TiTa2Al9 in Fmmm (biaxially strained by +0.5% in the (001) plane) was studied in vdW-DF-C09, where its DOS within ~0.4 eV of EF equals 0.266 states/eV per atom.
Within PBEsol, Pt7Si4 in Imm2 (+1% biaxial strain in (100), no Poisson relaxation) is found to have a DOS within ~0.4 eV of EF of 0.333 states/eV per atom, a strain energy per atom of 3.336 meV/atom and a direction-averaged in-plane stress σip (positive for tension) of 4.398 GPa.
Within LDA, ZrTi2TaSi8 in Pmm2 is found to have a DOS within ~0.4 eV of EF of 0.349 states/eV per atom.
Within rSCAN, NiMoAl10 in P312 (biaxially strained by -1.5% in the (0001) plane) is found to have a DOS within ~0.4 eV of EF of 0.469 states/eV per atom.
Within LDA, Sc4Co7Ge6 in Im-3m (+1.6% uniaxial deformation along [111]) is found to have a DOS within ~0.4 eV of EF of 0.597 states/eV per atom, a strain energy per atom of 2.901 meV/atom and a uniaxial stress (tension positive) of 4.321 GPa.
W4GeSi7 in Pm was studied in PBEsol, where its DOS within ~0.4 eV of EF equals 0.148 states/eV per atom.
MnFePdNi9 in P4mm was studied in PBEsol, where its DOS within ~0.4 eV of EF equals 1.116 states/eV per atom, its spin polarization P close to the Fermi level equals -37.75 % and its max. atomic spin moment ms equals 3.206 μ_B.
CoNi4Si10 in R-3m (P = 9 GPa) was studied in LAK, where its DOS within ~0.4 eV of EF equals 0.170 states/eV per atom.
MnCoP in Pnma (biaxially strained by -1.5% in the (001) plane) was studied in PBE, where its DOS within ~0.4 eV of EF equals 0.504 states/eV per atom, its spin polarization P close to the Fermi level equals -18.30 %, its max. atomic spin moment ms equals 2.665 μ_B and its direction-averaged in-plane stress σip (positive for tension) equals -5.485 GPa.
SnGeBi4Te8 in C2/m (biaxially strained by -1.5% in the (001) plane) was studied in PBEsol, where its DOS within ~0.4 eV of EF equals 0.449 states/eV per atom.
Within LAK, Ta3AlC2 in P63/mmc (+1.2% biaxial strain in the (0001) plane) is found to have a DOS within ~0.4 eV of EF of 0.185 states/eV per atom.
Within PBEsol, WMo7N8 in P3m1 is found to have a DOS within ~0.4 eV of EF of 0.405 states/eV per atom.